Sc2Sb3Te3Br9 (P31m) by an optimally tuned hybrid (PBE-based, with a spin-orbit correction) → calculated excess of the least direct gap over the band gap, by the optimally tuned hybrid 0.28 eV
BaZn2Ge4 (I4/mmm) by a learned potential, on a structure that the potential relaxed and DFT didn't → volume by a learned potential, on a structure that it relaxed and DFT didn't 23.90 Å³ per atom, formation energy by a learned potential, on a structure that it relaxed and DFT didn't -0.161 eV per atom, energy above rivals by a learned potential, on a structure that it relaxed and DFT didn't 157 meV per atom
MnCrF4 (I41md) by r2SCAN → largest atomic moment 4.22 μB, magnetisation 0.15 T, lead of parallel spins over the best other order -10 meV per magnetic atom
Rb2MgZnF6 (P4/mmm) by HSE06 → calculated band gap 7.7 eV
PtTa2S6 (C2/m) by r2SCAN → volume 21 Å³ per atom
Cs2MnF5 (P4/mmm) by r2SCAN+U → density 3.97 g/cm³, energy above competing phases -29 meV/atom
K3U4O13 (Cmcm) by r2SCAN+U → net moment 0.1 μB per atom
YCoC (P42/mmc) by PBE → energy of formation -0.3 eV per atom